- scandium rhodium germanide (ScRhGe) (space group Pnma): PET-OMat-S (machine-learned potential) average volume per atom 16.9 Å^3/atom
- ScZrP2 (space group R-3m), neutral Zr vacancy, 52-atom cell, from the pure elements: DFT (r2SCAN) formation energy 4.03 eV